We ran hybrid DFT (HSE06) on Cr1 Ir1 Ti2 [P4/mmm, tetragonal] and found that its N(E) within ~0.4 eV of E$_{F}$ is 0.601 states/eV per atom, its c$_{11}$ is 291.2 GPa, its c$_{12}$ is 251.4 GPa, its c$_{13}$ is 137.8 GPa, its c$_{33}$ is 389.0 GPa and its c$_{44}$ is -6132 GPa.
We ran MACE-MPA-0 (machine-learned potential) on Mo2 Si4 Ta1 [Amm2, orthorhombic] and found that its shear modulus (VRH average) is 154.0 GPa, its polycrystalline Young's modulus (Hill) is 388.6 GPa, its highest Gamma-point phonon wavenumber of the calculated cell is 389.8 cm-1, its energy of mixing ΔE$_{mix}$ (reference states: Mo$_{3}$Si$_{4}$ and Ta$_{3}$Si$_{4}$, both in space group I4/mmm) is -11.45 meV per atom, its polycrystalline Poisson's ratio ν (Hill average) is 0.261 and its longitudinal sound speed in the polycrystalline material is 7.670 km/s.